ScHfCo4 (F-43m), neutral point defect V_Hf, 24-atom supercell, elemental reference states by PBEsol (remark: doubtful: the cells may be in different spin or electronic states, so their differences needn't come from the stated change) -> E_form 2.76 eV
AgNCO (P21/m), point defect Bi_C, 1-in-8 replacement by SevenNet-l3i5 (machine-learned potential) (remark: doubtful: it includes the strain energy of another functional's geometry) -> energy of substitution 3.14 eV
Tl4ZrSe4 (C2/m) by vdW-DF (remark: doubtful: it includes the strain energy of another functional's geometry) -> formation enthalpy -0.78 eV atom⁻¹
Sn2HgBi2(100) surface (P-1), t_film = 17.6 Å by PBEsol -> γ_surf 0.48 J/m2
ScW5 (C2/m) by HSE06 -> formation enthalpy 0.17 eV atom⁻¹
Ag3AsS4(100) surface (Pmn21), t_film = 15.5 Å by PBEsol -> IP 5.64 eV
PtCu2Al(110) surface (F-43m), t_film = 4.2 Å by SOGGA (remark: doubtful: it includes the strain energy of another functional's geometry) -> γ_surf 1.79 J/m2
SnGeTe3 (Ima2), (010) surface, 18.9 Å film by MS-PBEl (remark: doubtful: it includes the strain energy of another functional's geometry) -> γ_surf 0.11 J/m2